{"compound": "orthorhombic Nb12Pt3In", "space_group": "Pmmm, orthorhombic", "method": "r2SCAN", "calculated energy band gap [eV]": 0.0}